First-principles data

DFT-PBEsol predicts that the (110) facet of L21-AlNi2Ti (4.2 Å film) has a DOS within ~0.2 eV of EF of 1.158 states/eV per atom. DFT-PBEsol predicts that the (110) facet of cubic RuAl2 (Fm-3m) (8.2 Å film) has a DOS within ~0.2 eV of EF of 0.577 states/eV per atom. DFT-PBEsol predicts that the (010) facet of orthorhombic TaTiSi4 (Amm2) (5.3 Å film) has a DOS within ~0.2 eV of EF of 0.640 states/eV per atom. WC gives a (100)-oriented film of Pd3Pt2 (about 8 Å thick ({211} on the underlying cubic axes)) a DOS within ~0.2 eV of EF of 2.035 states/eV per atom. DFT-r2SCAN gives monoclinic MoSnS4 (Cm) a DOS within ~0.2 eV of EF of 0.299 states/eV per atom. DFT-PBE predicts that the (101) facet of tetragonal CuO (P42/mmc) (7.7 Å film) has a DOS within ~0.2 eV of EF of 0.712 states/eV per atom. rev-vdW-DF2 gives the (11-20) surface of HfTaC2 (R-3m) (9.7 Å film) a DOS within ~0.2 eV of EF of 0.385 states/eV per atom. DFT-PBE gives InAlAsSb (R3m) (remark: doubtful) a DOS within ~0.2 eV of EF of 0.035 states/eV per atom. DFT-PBEsol gives TiNb2CN2 (Imm2) a DOS within ~0.2 eV of EF of 0.345 states/eV per atom. DFT-PBE gives monoclinic Ni4ReMo (C2/m) a DOS within ~0.2 eV of EF of 0.660 states/eV per atom. DFT-PBEsol gives the (001) facet of monoclinic NiCoSi4 (C2/m) (12.9 Å film) a DOS within ~0.2 eV of EF of 0.363 states/eV per atom. AM05 gives the (001) facet of monoclinic NiCoSi2 (P21) (8.8 Å film) a DOS within ~0.2 eV of EF of 0.488 states/eV per atom.